## short-circuited RuO2(100)/Pca2_1-Hf0.5Zr0.5O2(001)/RuO2(100) heterostructure with each electrode terminated by its O plane, 8 cation planes thick, ordered alloy, rutile RuO2 strained to fit the film, abrupt single-domain model, polarization counted from cubic fluorite, with 1/2 O removed and 1/2 F added for each outermost cation at its top interface, at the bottom electrode
RPBE on r2SCAN+rVV10 geometries results
remark: the same calculation in r2SCAN+rVV10 missed its lab check; an electrode reconstructed; sensitive to spin; includes any change in the interface's bonding
Φ_n(P away from electrode) − Φ_n(P toward electrode): 1.46 eV

## shorted capacitor of polar (Pca21) Hf0.5Zr0.5O2 (001) on Ti-ended TiN(111) and under RuAl(110), 8 cation planes thick, ordered alloy, rock-salt TiN and CsCl-type RuAl strained to fit the film, abrupt single-domain model, polarization counted from cubic fluorite, at the top electrode
spin-polarized r2SCAN+rVV10 on geometries relaxed without spin results
remark: the same calculation in r2SCAN+rVV10 missed its lab check; includes any change in the interface's bonding
Φ_n(P away from electrode) − Φ_n(P toward electrode): -0.31 eV

## a shorted capacitor of wurtzite Al0.86B0.14N (0001) between N-ended TiN(111) electrodes, 8 cation planes thick, ordered alloy with zigzag chains of the rarer cation, rock-salt TiN strained to fit the film, single domain
TASK on r2SCAN+rVV10 geometries results
remark: the same calculation in r2SCAN+rVV10 missed its lab check; an electrode reconstructed; an interface reacted; includes any change in the interface's bonding
Φ_n(P away from electrode) − Φ_n(P toward electrode): -0.03 eV

## a shorted capacitor of polar (Pca21) Hf0.5Zr0.5O2 (001) between Ta-ended TaN(111) electrodes, 8 cation planes thick, ordered alloy, rock-salt TaN strained to fit the film, abrupt single-domain model, polarization counted from cubic fluorite, with 1/2 F added for each outermost cation at its top interface, at the bottom electrode
PBEsol with a finer k-mesh on r2SCAN+rVV10 geometries results
remark: the same calculation in r2SCAN+rVV10 missed its lab check; an electrode reconstructed; includes any change in the interface's bonding
Φ_n(P away from electrode) − Φ_n(P toward electrode): -0.73 eV

## ferroelectric Pca2_1 ZrO2(001) film sandwiched between Pt(111) electrodes under short-circuit conditions, 8 cation monolayers, single-domain state, abrupt contacts to face-centred cubic Pt strained onto the film, P defined relative to centrosymmetric cubic fluorite
PBEsol on r2SCAN+rVV10 geometries results
remark: the same calculation in r2SCAN+rVV10 missed its lab check; the electrode is strained by up to 5.3%; an electrode reconstructed; includes any change in the interface's bonding
Φ_n(P away from electrode) − Φ_n(P toward electrode): -0.41 eV

## shorted ferroelectric capacitor with P4mm KNbO3(001) meeting the terminal Ru plane of RuAl(001) at both interfaces, 16 cation planes thick, ending in NbO2 below and KO above, CsCl-type RuAl strained to fit the film, abrupt single-domain model, at the bottom electrode
LDA on r2SCAN+rVV10 geometries results
remark: the same calculation in r2SCAN+rVV10 missed its lab check; the electrode is strained by up to 5.8%; sensitive to the k-mesh; carriers spilled into the film in r2SCAN+rVV10, so barriers and fields reflect a pinned band edge, not the interface; includes any change in the interface's bonding
Φ_n(P away from electrode) − Φ_n(P toward electrode): 0.71 eV

## a shorted capacitor of wurtzite Zn0.67Mg0.33O (0001) between Ti-ended TiB2(0001) electrodes, 8 cation planes thick, ordered alloy with zigzag chains of the rarer cation, AlB2-type TiB2 strained to fit the film, single domain
LDA on r2SCAN+rVV10 geometries results
remark: the same calculation in r2SCAN+rVV10 missed its lab check; the electrode is strained by up to 7.3%; an interface reacted; carriers spilled into the film in r2SCAN+rVV10, so barriers and fields reflect a pinned band edge, not the interface; includes any change in the interface's bonding
Φ_n(P away from electrode) − Φ_n(P toward electrode): -1.34 eV

## a shorted capacitor of wurtzite Al0.67Sc0.33N (0001) between Pt(111) electrodes, 8 cation planes thick, ordered alloy with zigzag chains of the rarer cation, fcc Pt strained to fit the film, abrupt single-domain model, with Ti in place of the metal of the electrode's first plane at its top interface, at the bottom electrode
LDA on r2SCAN+rVV10 geometries results
remark: the same calculation in r2SCAN+rVV10 missed its lab check; an electrode reconstructed; includes any change in the interface's bonding
Φ_n(P away from electrode) − Φ_n(P toward electrode): -0.52 eV